Simulation summary

PBEsol + Boltzmann transport with a constant mean free path run on KAu3Sn3 (Pmmn, No. 59), r²SCAN geometry, a < b < c setting (remark: not checked against measurements) finished: three-axis average of the transverse orbital MR at a field-mean free path product of 100 T nm = 2.8 %, three-axis average of the transverse orbital MR at a field-mean free path product of 1000 T nm = 61 %, longitudinal orbital magnetoresistance Δρ/ρ at Bℓ = 100 T nm, averaged over three axes = 1.6 %, longitudinal orbital magnetoresistance Δρ/ρ at Bℓ = 1000 T nm, averaged over three axes = 26 %